Simulation summary

Hg2Zn8S2Te5Se3 [C2] was studied in optPBE-vdW, where its electron effective mass equals 0.05 m_e.